DFT results

Compound	Symmetry	System	Functional	Remark	Result
Ag_Pt in free-standing monolayer 1T-PtSe2	-	-	r²SCAN+rVV10	not checked against measurements	formation energy when neutral (from fcc Ag and fcc Pt) 2.41 eV
polar Pca2₁ phase of HfO2 with 6.25 cat.% La and compensating vacancies on 1.56% of O sites	-	(111) film, 0% biaxial strain, one Hf30La2O63 SQS	r²SCAN+rVV10	-	mean Bader charge of La 2.14 e; mean Bader charge of Hf 2.73 e; mean Bader charge of O -1.37 e
Re on Mo's site beside O on S's site in free-standing monolayer 2H-MoS2	-	-	dielectric-dependent range-separated hybrid r²SCAN	depends on the cell's size; a charge is only barely stable; such values missed their lab check	transition level above valence band (0/-1) 2.70 eV; transition level below conduction band (0/-1) 0.05 eV; transition level relative to the vacuum level (0/-1) -3.96 eV
Al2O3 on GaN(0001)	-	Al atom (bonded to 5 O at 1.78 to 2.00 Å; 3.6 Å into the amorphous Al2O3 from the interface at the N face (000-1) of GaN) in a stack	hybrid DFT (HSE06)	one small model of the interface; the glass has partly ordered	intrinsic-atomic-orbital (IAO) charge of Al (ground state) 1.31 e
6-cation-layer α-Al2O3(11-20) slab (corundum, R-3c) in vacuum	-	2 O removed from each face of the 36 Å² slab cell with 2 F added for each one, indexed using cell edges of 4.8, 4.8 and 13.0 Å	r²SCAN+rVV10	not checked against measurements	mean bond length in cation layer 1 (counted from the surface, mean of both faces) 1.841 Å; mean bond length in cation layer 2 (counted from the surface, mean of both faces) 1.896 Å; mean bond length in cation layer 3 (counted from the surface, mean of both faces) 1.899 Å
wurtzite AlN	P63mc	C on N's site next to interstitial H, charge 0, atom: N with 4 Al at 1.87 to 1.89 Å, 3.2 Å from the defect	DFT (r2SCAN)	-	Bader charge of N (ground state) -2.40 e; change in the Bader charge of N (from the perfect crystal) 0.00 e
molybdenum	No. 229	Nb on Mo's site at the 1/2⟨111⟩ 71° mixed dislocation, 1/2⟨111⟩(110) slip system, dislocation line along ⟨111⟩, one defect every 8.1 Å along the dislocation	DFT-PBEsol	the same calculation in r2SCAN missed its lab check in other metals	binding energy to the dislocation (positive if they attract) 0.23 eV
InGaZnO4 in a low-density amorphous state at 5.24 g/cm³	-	In atom (bonded to 5 O; 3.71 Å from the defect) at an O vacancy holding one H (charge +1; as H on metal; the missing O was bonded to 1 Ga and 2 Zn; nearest metals Ga at 1.9 Å, Zn at 2.1 Å, Zn at 2.2 Å, Zn at 3.0 Å and Ga at 3.0 Å)	DFT (r2SCAN)	such values missed their lab check, which had only other elements; a learned potential made the glass; includes a lasting rearrangement of the glass	quadrupole coupling C_Q of ¹¹⁵In 140 MHz; field-gradient asymmetry η 0.67
an O vacancy near the interface of amorphous Al2O3 on bixbyite In2O3(001)	-	7.3 Å into the bixbyite In2O3 from interface 1, total charge 0, reaction: the O vacancy + H2 → 2 H on its cations	HISS	one path at one site in one model; an end point may not be fully relaxed; may include a change elsewhere in the stack; not checked against measurements	reverse barrier 1.70 eV
porous organosilicate glass (SiCOH) with a CH3:Si ratio of 2:3 (Si27C18O45H54 model)	-	reaction Si-CH3 + NH3 → Si-NH2 + CH4 of one molecule with one Si-CH3 bond, one representative site, d(Si–C) = 1.84 Å, attacked Si bound to 3 O + 1 C, leaving C to 3 H + 1 Si, ∠Si–C–X = 111°, 111°, 112°	r²SCAN+rVV10	this method missed its lab check on reaction energies; the glass is a bond-switching model	free energy of reaction (each gas at 1 bar, with the by-product removed to the gas, 25 °C) -0.66 eV; free energy of reaction (each gas at 1 bar, with the by-product removed to the gas, 400 °C) -0.62 eV; free energy of reaction (each gas at 1 bar, with the by-product removed to the gas, 900 °C) -0.56 eV
SiH3 on O-precovered Ru(0001) (quarter monolayer, hcp hollows, 2×2 periodicity)	-	intact molecule, surface coverage 0.99 nm^-2	RPBE	not checked against measurements; at best metastable, as a reacted form is lower in r2SCAN+rVV10	adsorption energy (negative if bound) -2.38 eV
SbH2(NH2)(g) dissociating to SbH2(g) and NH2(g)	-	-	r²SCAN-D4//ωB97X-D3(BJ)	not checked against measurements	bond dissociation energy at 0 K 2.36 eV
gas-phase reaction WBr5 → WBr4 + Br	-	-	optB88-vdW//PBE0-D3(BJ)	not checked against measurements; spin-orbit coupling is treated only roughly	reaction enthalpy at 298 K 228.3 kJ/mol
elementary step Ta(cyclo[CCHCHCHCH])(CO)4* → Ta(CO)4* + cyclo[CCHCHCHCH]* over TaSi2(10-12) with Si termination	-	-	harmonic transition-state theory on r²SCAN+rVV10//rev-vdW-DF2	the same calculation in rev-vdW-DF2 missed its lab check on barriers; the surface itself rearranges; the barrier may be far too high, as the path may not begin at the reactant's lowest pose	log10 of the forward rate constant in s⁻¹ (200 °C) 4.7; log10 of the forward rate constant in s⁻¹ (300 °C) 6.7; log10 of the forward rate constant in s⁻¹ (400 °C) 8.1; log10 of the backward rate constant in s⁻¹ (300 °C, per site at unit coverages) 1.8
Cl substituting for Si at the (112)[1-10] symmetric tilt grain boundary in C11b MoSi2	-	substituting on the most open Si site, one solute atom per 0.82 nm²	DFT (r2SCAN)	not checked against measurements	segregation energy from a substitutional site in bulk MoSi2 (negative if bound) -1.04 eV
GaN(0001), with three Cl for every four top Ga atoms	-	reaction Ga* + Cl* + CH4(g) → Ga(CH3)* + HCl(g) at a top Ga atom (originally bonded to 3 N and 2 Cl), A = 1.05 nm² per surface cell	r²SCAN+rVV10	not checked against measurements; the polar slab has an unscreened field	reaction energy of the ligand's uptake 1.36 eV